DFT results

CsBr2 (I4/mmm) | LDA (remark: doubtful: it includes the strain energy of another functional's geometry) | energy of formation -1.50 eV/atom
Ca3Zn8In3 (C2/m), Cd-on-In substitution (Cd_In) (8-fold site), 1/6 substitution | r²SCAN+D3(BJ) | substitution energy 0.18 eV
Co7Ni5 (Pmm2), neutral vacancy on the Co sublattice (V_Co) (site 5 of 5), 36-atom host supercell, Co-rich regime | MACE-MPA-0 (machine-learned potential) | defect formation energy 1.68 eV
Bi2Sb2S3Te3 (P2/m), freestanding sheet, 3-layer-thick film | rVV10 | electron affinity 5.12 eV
Mg2RuH6 (Fm-3m), (111) facet, d_slab = 11.4 Å | r2SCAN | theoretical band gap 3.50 eV
Rb4AlIn5 (I4mm) | MACE-MPA-0 (machine-learned potential) (remark: doubtful: the cell and its end members may not have kept one structure) | energy of mixing from Rb2In3 and Rb2Al3 in the I4/mmm structure 20.87 meV/atom
hcp copper | PBEsol | theoretical band gap 0.00 eV; vs expt.: Cu (phase not stated): band gap = 0 eV (a metal, no gap)
AlB2-type niobium diboride (P6/mmm), Au-on-Nb substitution (Au_Nb), 1/8 substitution | HSE03 | density of states within about 0.4 eV of the Fermi level 0.273 states/eV per atom
Sc2CrC2 (C2/m), Mn-on-Cr substitution (Mn_Cr), 1/6 substitution | PBEsol | density of states within about 0.4 eV of the Fermi level 0.599 states/eV per atom
ZrTeS4 (P2/m), freestanding sheet, 1-layer-thick film | r²SCAN+D3(BJ) | cleavage energy 0.31 J/m2
Ba2ZnNSb (P21/m) | r²SCANh | theoretical band gap 1.13 eV
LaTl2BiSe4 (P2/m) | HSE06 | theoretical widest gap near the Fermi level 1.123 eV | theoretical gap between filled and empty levels 1.123 eV